Task: estimate the DFT (r2SCAN) result for ordered Mg0.5Cd0.5O(1 0 0) in Pmmn, no. 59 (9.4 Å film).
Answer: electron affinity 4.04 eV

Q: What does hybrid DFT (HSE06) give for a neutral P-site vacancy (VP) (site 3 of 3) in Tc2P3 in C2/m, no. 12 (30-atom cell)?
A: The density of states within about 0.4 eV of the Fermi level is 0.283 states/eV per atom.

Task: estimate the DFT-PBEsol result for AlGa8Ni6 in R-3, no. 148.
Answer: density of states within about 0.4 eV of the Fermi level 0.289 states/eV per atom, shear modulus (Hill average) 77.11 GPa, Young's modulus (Hill average) 196.2 GPa, elastic constant C11 238.0 GPa, elastic constant C12 92.68 GPa and elastic constant C13 80.51 GPa

Q: What does BLYP give for Hg5BeTe6(0 1 0) in Cm, no. 8 (13.5 Å film) (remark: doubtful: it includes the strain energy of another functional's geometry)?
A: The surface energy is -0.01 J/m².

Task: estimate the PBEsol+DMFT result for Mn substituting for Ti (12-fold site) in Ti5Te4 in I4/m (10% Mn).
Answer: largest lasting moment of a d shell in the paramagnet 2.867 μB and largest instantaneous moment of a d shell 3.173 μB

Task: estimate the DFT (LDA) result for WNa3O3F3 in R3, no. 146.
Answer: electron effective mass 2.32 electron masses

Q: What does PET-OMat-S (machine-learned potential) give for a neutral Cu-site vacancy (VCu) in Cu4TiHf2Si4 in C2/m, no. 12 (33-atom cell, from the pure elements)?
A: The formation energy is 0.84 eV.

Q: What does hybrid DFT (HSE06) give for a neutral P-site vacancy (VP) (site 2 of 3) in ordered InP0.5Sb0.5 in Pm, no. 6 (24-atom cell)?
A: The computed gap between filled and empty levels is 0.000 eV.

Q: What does DFT (r2SCAN) give for a nanosheet of Li2H6PtO6 in P-3, no. 147 (1 layer)?
A: The ionization energy is 4.93 eV.

Task: estimate the SG4 result for PtIrZr4 in P4/mcc, no. 124.
Answer: density of states within about 0.4 eV of the Fermi level 1.201 states/eV per atom

Task: estimate the SCAN0 result for a neutral O-site vacancy (VO) (site 1 of 2) in CoN2O2I in Pnma, no. 62 (48-atom cell).
Answer: computed widest gap near the Fermi level 2.929 eV and computed gap between filled and empty levels 2.929 eV

Task: estimate the MS0 result for TaNb2Ge2 in P4/mbm.
Answer: computed band gap 0.00 eV